Compound; Symmetry; Case; Functional; Remark; Result
gamma-Nb4N3; -; point defect N_{i}; DFT (r2SCAN); -; "interstitial nitrogen binding energy 1.20 eV; change in cell volume induced by one extra nitrogen atom 2.6 Å3; change in total magnetic moment of the cell on adding one N atom 0.00 Bohr magnetons"
AgTeSe; No. 13; -; r²SCAN+rVV10; -; bulk modulus B0 36 GPa
BiAsSe3; No. 62; -; HSE06+D3; -; net magnetization 0.00 μB per atom
NbZr5C6; No. 12; -; DFT (r2SCAN); -; mean atomic volume 12.7 Å³/atom
Be3ZnTe4; No. 215; neutral point defect Va_{Zn}, Zn-rich; r²SCAN+rVV10; -; E_form 2.58 eV
HoSBr; No. 59; -; hybrid DFT (HSE06); 4f levels left out; "calculated lowest direct bandgap 3.77 eV; calculated band gap with SOC 3.69 eV"
Be8Cd8Ge16BiP31; No. 1; -; r²SCANh; -; "calculated band gap with SOC 1.45 eV; ρ 4.27 g/cm^3; formation energy ΔEcp relative to the most competing phases 63 meV per atom"
C15 Ni2Hf; No. 227; -; DFT (PBEsol); -; "ρ 12.32 g/cm^3; formation energy ΔEcp relative to the most competing phases 33 meV per atom; Fermi-level density of states 0.65 per eV per atom"